DFT results

* TiZn2Si in P4/mmm, #123, +1% (001) biaxial strain: HSEsol density of states within about 0.2 eV of the Fermi level 0.201 states/eV per atom, mean Fermi velocity 8.756 10⁵ m/s, energy relative to the unstrained cell 2.739 meV/atom, mean in-plane stress, positive in tension 3.002 GPa
* Ta3Nb5Pt2 in Amm2, +3.6% shear strain between [010] and [100]: r²SCAN density of states within about 0.2 eV of the Fermi level 1.020 states/eV per atom, energy relative to the unstrained cell 3.857 meV/atom, shear stress 2.190 GPa
* NiAl2 in Fm-3m, #225: GGA-PBEsol density of states within about 0.2 eV of the Fermi level 0.431 states/eV per atom, mean Fermi velocity 8.927 10⁵ m/s, Drude plasma energy (mean over directions) 8.002 eV, resistivity times mean free path, ρλ (mean over directions) 7.212 10⁻¹⁶ Ω m²
* Pt3Te2 in R32, #155: LDA (VWN) density of states within about 0.2 eV of the Fermi level 0.323 states/eV per atom
* Mg2AuSn in P4/mmm: vdW-DF3-opt2 (remark: doubtful) density of states within about 0.2 eV of the Fermi level 0.323 states/eV per atom
* Ti6PdSn2 in P-62m: r²SCAN density of states within about 0.2 eV of the Fermi level 0.884 states/eV per atom
* Pd3Ag in Pmm2, #25: GGA-PBEsol density of states within about 0.2 eV of the Fermi level 1.413 states/eV per atom, mean Fermi velocity 2.479 10⁵ m/s, Drude plasma energy (mean over directions) 4.741 eV, resistivity times mean free path, ρλ (mean over directions) 7.919 10⁻¹⁶ Ω m²
* Sr2PdPtPb6 in Amm2: r²SCAN+SOC density of states within about 0.2 eV of the Fermi level 0.351 states/eV per atom
* AgZrZnSn in Pmmm, #47, at the lattice parameters of MgZrZnSn: r²SCAN density of states within about 0.2 eV of the Fermi level 0.339 states/eV per atom, mean Fermi velocity 6.582 10⁵ m/s, Drude plasma energy (mean over directions) 4.719 eV, resistivity times mean free path, ρλ (mean over directions) 16.26 10⁻¹⁶ Ω m²
* ZrAu in P4/mmm, #123: GGA-PBEsol density of states within about 0.2 eV of the Fermi level 1.057 states/eV per atom, mean Fermi velocity 5.352 10⁵ m/s, Drude plasma energy (mean over directions) 7.121 eV, Drude plasma energy (in the basal plane) 7.456 eV, Drude plasma energy (along c) 6.399 eV, resistivity times mean free path, ρλ (mean over directions) 6.136 10⁻¹⁶ Ω m²
* HfRuCoSi in F-43m, #216: GGA-PBEsol density of states within about 0.2 eV of the Fermi level 0.438 states/eV per atom, mean Fermi velocity 3.146 10⁵ m/s, spin polarisation near the Fermi level 60.67 %, shear modulus (Hill average) 65.85 GPa, Young's modulus (Hill average) 179.9 GPa, elastic constant C11 298.2 GPa
* Zn4RhNi in I4/mmm, #139: vdW-DF3-opt2 density of states within about 0.2 eV of the Fermi level 0.375 states/eV per atom
* LaPd4Al3 in R-3m: r²SCAN density of states within about 0.2 eV of the Fermi level 0.471 states/eV per atom
* AlGa3N3As in Cm, #8, at the lattice parameters of AlGa3N3P: GGA-PBEsol density of states within about 0.2 eV of the Fermi level 0.068 states/eV per atom
* Ta2W3Ge in R-3m, #166: HSE density of states within about 0.2 eV of the Fermi level 0.138 states/eV per atom
* Hf2Sn2O in P-3m1: r²SCAN-L density of states within about 0.2 eV of the Fermi level 0.472 states/eV per atom